| Formula | System | Method | Remark | Result |
|---|---|---|---|---|
| coincidence interface of tetragonal WSi2(110) with Si-terminated 3C-SiC(111) | near-coincidence 4:9 cell, rotated through 0.2°, SiC layer under -1.7% and -2.5% in-plane strain | r²SCAN+rVV10 | the same calculation in r2SCAN missed its lab check; an idealized interface | thermodynamic work of adhesion 3.95 J/m2 |
| the fcc Cu(001) / fcc Ir(001) junction | listed from the bottom up, coherent, strained by up to 3.8%, close-packed rows parallel | PBEsol | the same calculation in r2SCAN missed its lab check; an idealized interface | work of adhesion between the lower Cu and the upper Ir 4.80 J/m2 |
| Ti-terminated rock-salt TiN(111)/fcc Al(111) interface | stack given from the bottom up, maximum strain 3%, parallel close-packed rows | r²SCAN | this method missed its lab check; an idealized interface | work of adhesion between TiN (bottom) and Al (top) 4.17 J/m2 |
| bcc Mo(110) / Mo-terminated W5Si3-type Mo5Si3(110) junction | stack order bottom → top, 18:4 coincidence-lattice match, strained by at most 1.8%, twist angle 7° between consecutive crystals' close-packed rows | r²SCAN | this method missed its lab check; an idealized interface | work of adhesion between bottom Mo and top Mo₅Si₃ 4.46 J/m2 |
| the bcc Mo(110) / Pd3Si-terminated Fe2P-type Pd2Si(0001) junction | listed from the bottom up, matched at 21:4 surface cells, strained by up to 1.6%, each crystal's close-packed rows turned from the last one's by 14° | RPBE | the same calculation in r2SCAN missed its lab check; an idealized interface | work of adhesion between bottom Mo and top Pd₂Si 2.84 J/m2 |
| fcc Cu(111) / 4 atomic planes of CsCl-type NiAl(110) / fcc Cu(111) junction | layers named in order from the bottom, domain matching 16:8:16 in surface cells, strain within 3.3%, close-packed rows offset in azimuth by 10° then 10° relative to the preceding layer, two leads crystallographically aligned | r²SCAN | this method missed its lab check; an idealized interface | work of adhesion between the NiAl and the upper Cu 2.73 J/m2 |
| C54 TiSi2(001) / 4 atomic planes of hcp Ti(0001) / bcc Mo(110) junction | bottom layer first, surface-cell ratio 7:19:21, strain ≤ 2.9%, close-packed rows twisted 11° at the lower interface and 0° at the upper, axes ordered a < b < c | PBEsol | the same calculation in r2SCAN missed its lab check; an idealized interface; a lower structure may exist | work of adhesion (between the lower TiSi2 and the Ti) 4.04 J/m²; work of adhesion W_ad at the Ti/upper Mo interface 5.06 J/m2 |
| the N-terminated rock-salt TiN(111) / C54 TiSi2(001) junction | listed from the bottom up, matched at 7:3 surface cells, strained by up to 2.3%, each crystal's close-packed rows turned from the last one's by 18°, with a the shortest axis and c the longest | RPBE | the same calculation in r2SCAN missed its lab check; an idealized interface; a lower structure may exist | work of adhesion per unit area for TiSi₂ atop TiN 2.05 J/m2 |
| bcc Mo(110) / C11b MoSi2(110) junction | stack order bottom → top, 10:4 coincidence-lattice match, strained by at most 0.7%, twist angle 4° between consecutive crystals' close-packed rows | r²SCAN | this method missed its lab check; an idealized interface | work of adhesion between bottom Mo and top MoSi₂ 4.27 J/m2 |
| Ta-terminated rock-salt TaN(111)/fcc Rh(111) interface | stack order bottom → top, 3:4 coincidence-lattice match, strained by at most 0.1%, twist angle 30° between consecutive crystals' close-packed rows | r²SCAN | this method missed its lab check; an idealized interface; it has moments that may be an artifact | work of adhesion between TaN (bottom) and Rh (top) 5.92 J/m2 |
| interface joining the (111) face of fcc copper to the (0001) face of hcp ruthenium | stack order bottom → top, 13:12 coincidence-lattice match, strained by at most 1.4%, twist angle 16° between consecutive crystals' close-packed rows | PBEsol | the same calculation in r2SCAN missed its lab check; an idealized interface | work of adhesion between the lower Cu and the upper Ru 3.56 J/m2 |
| hcp Re(0001)/fcc Rh(111) interface | stack given from the bottom up, maximum strain 1.3%, parallel close-packed rows | r²SCAN | this method missed its lab check; an idealized interface; it has moments that may be an artifact | work of adhesion between the lower Re and the upper Rh 5.67 J/m2 |
| bcc-Mo(110)/hcp-Re(0001)/bcc-Mo(110) trilayer with 4 atomic layers of Re | bottom layer first, near-coincidence cell with 14, 15 and 14 surface unit cells, strain no more than 0.9%, twist angles between neighbouring crystals' close-packed directions θ_1 = 11°, θ_2 = 11° | r²SCAN | this method missed its lab check; an idealized interface | work of adhesion W_ad at the Re/upper Mo interface 4.78 J/m2 |
| L12 Al3Sc(111) / Si-terminated fluorite CoSi2(111) junction | stack order bottom → top, 3:7 coincidence-lattice match, strained by at most 0.3%, twist angle 11° between consecutive crystals' close-packed rows | PBEsol | the same calculation in r2SCAN missed its lab check; an idealized interface | work of adhesion per unit area for CoSi₂ atop Al₃Sc 2.46 J/m2 |
| fcc Cu(111) / Mo-terminated A15 Mo3Al(001) junction | layers bottom-up, 18:4 surface cells, max. strain 2.2%, close-packed directions parallel | RPBE | the same calculation in r2SCAN missed its lab check; an idealized interface | work of adhesion between bottom Cu and top Mo₃Al 2.92 J/m2 |
| bcc Mo(110) / CrB-type ZrAl(001) junction | stack order bottom → top, 14:5 coincidence-lattice match, strained by at most 2.1%, twist angle 7° between consecutive crystals' close-packed rows | r²SCAN | this method missed its lab check; an idealized interface; it has moments that may be an artifact; a lower structure may exist | work of adhesion between bottom Mo and top ZrAl 3.79 J/m2 |
| Ti-terminated rock-salt TiN(111) / bcc Mo(110) junction | layers bottom-up, 9:10 surface cells, max. strain 0.7%, close-packed directions parallel | RPBE | the same calculation in r2SCAN missed its lab check; an idealized interface | work of adhesion between TiN (bottom) and Mo (top) 4.46 J/m2 |
| C54 TiSi2(001) / 7 atomic planes of N-terminated rock-salt TiN(111) / hcp Ru(0001) junction | bottom layer first, surface-cell ratio 3:7:9, strain ≤ 2.7%, close-packed rows twisted 18° at the lower interface and 19° at the upper, axes ordered a < b < c | r²SCAN | this method missed its lab check; an idealized interface | work of adhesion (between the lower TiSi2 and the TiN) 2.70 J/m²; work of adhesion between the TiN and the upper Ru 2.65 J/m2 |
| Al-terminated θ-CuAl2(110) / 4 atomic planes of hcp Ru(0001) / Al-terminated θ-CuAl2(110) junction | lowest layer listed first, matched at 1:3:1 surface cells, strain within 3.1%, close-packed rows parallel | PBEsol | the same calculation in r2SCAN missed its lab check; an idealized interface | work of adhesion of the interface between Ru and the upper CuAl₂ 3.75 J/m2 |
| fcc Cu(111) / 4 atomic planes of Mo2N (fcc metal with ordered N in half of its octahedral holes)(001) / fcc Cu(111) junction | layers named in order from the bottom, domain matching 10:3:10 in surface cells, strain within 2%, close-packed rows offset in azimuth by 14° then 14° relative to the preceding layer, one lead twinned relative to the other | PBEsol | the same calculation in r2SCAN missed its lab check; an idealized interface | work of adhesion between the Mo₂N and the upper Cu 2.60 J/m2 |
| hcp Ru(0001) / NiAl(110) (CsCl type) junction | layers bottom-up, 13:7 surface cells, max. strain 1.1%, close-packed directions parallel | RPBE | the same calculation in r2SCAN missed its lab check; an idealized interface | work of adhesion between bottom Ru and top NiAl 3.41 J/m2 |
| Ta-terminated rock-salt TaN(111) / hcp Ru(0001) junction | stack order bottom → top, 3:4 coincidence-lattice match, strained by at most 0.2%, twist angle 30° between consecutive crystals' close-packed rows | RPBE | the same calculation in r2SCAN missed its lab check; an idealized interface | work of adhesion between TaN (bottom) and Ru (top) 5.04 J/m2 |
| fcc Rh (bottom) / fcc Ir (top) interface on (001) planes | stack given from the bottom up, maximum strain 0.6%, parallel close-packed rows | PBEsol | the same calculation in r2SCAN missed its lab check; an idealized interface | work of adhesion between the lower Rh and the upper Ir 6.26 J/m2 |
| C11b MoSi2(110) / 4 atomic planes of hcp Ru(0001) / C11b MoSi2(110) junction | lowest layer listed first, matched at 1:3:1 surface cells, strain within 2.4%, close-packed rows parallel | r²SCAN | this method missed its lab check; an idealized interface | work of adhesion of the interface between Ru and the upper MoSi₂ 4.55 J/m2 |
| the fcc Cu(111) / B20 PtAl(001) junction | listed from the bottom up, matched at 17:4 surface cells, strained by up to 1.9%, each crystal's close-packed rows turned from the last one's by 6° | PBEsol | the same calculation in r2SCAN missed its lab check; an idealized interface | work of adhesion between bottom Cu and top PtAl 2.50 J/m2 |
| the CsCl-type RuSi(110) / 7 atomic planes of Ta-terminated rock-salt TaN(111) / CsCl-type RuSi(110) junction | listed from the bottom up, matched at 8:11:8 surface cells, strained by up to 3.6%, each crystal's close-packed rows turned from the last one's by 8° then 8° | PBEsol | the same calculation in r2SCAN missed its lab check; an idealized interface | W_ad between TaN and the overlying RuSi 4.42 J/m2 |
| Ir(111) under a methylated silica monolayer that faces it with 4 methyl groups per Si8O12 cell | as a model for low-κ dielectrics | r²SCAN+rVV10 | not checked against measurements; an idealized interface | thermodynamic work of adhesion 0.228 J/m2 |
| the fcc Cu(111) / CsCl-type RuAl(110) junction | listed from the bottom up, matched at 12:5 surface cells, strained by up to 1.9%, each crystal's close-packed rows turned from the last one's by 5° | RPBE | the same calculation in r2SCAN missed its lab check; an idealized interface | work of adhesion between bottom Cu and top RuAl 2.57 J/m2 |
| coincidence interface of tetragonal MoSi2(110) with Si-terminated 3C-SiC(111) | near-coincidence 4:9 cell, rotated through 0.1°, SiC layer under -2% and -2.3% in-plane strain | r²SCAN+rVV10 | the same calculation in r2SCAN missed its lab check; an idealized interface | thermodynamic work of adhesion 3.77 J/m2 |
| bcc Mo(110) / MnP-type PtSi(010) junction | stack order bottom → top, 14:3 coincidence-lattice match, strained by at most 2.1%, twist angle 6° between consecutive crystals' close-packed rows | RPBE | the same calculation in r2SCAN missed its lab check; an idealized interface | work of adhesion between bottom Mo and top PtSi 2.94 J/m2 |
| B1/fcc heterointerface with TaC(001) ∥ Ir(111) | stack order bottom → top, 10:15 coincidence-lattice match, strained by at most 1.9%, twist angle 4° between consecutive crystals' close-packed rows | RPBE | the same calculation in r2SCAN missed its lab check; an idealized interface | work of adhesion between TaC (bottom) and Ir (top) 2.29 J/m2 |
| bcc Mo(110) / Al4-terminated Pnma Al3Ni(011) junction | stack order bottom → top, 8:1 coincidence-lattice match, strained by at most 2.2%, twist angle 12° between consecutive crystals' close-packed rows | r²SCAN | this method missed its lab check; an idealized interface | work of adhesion between bottom Mo and top Al₃Ni 3.73 J/m2 |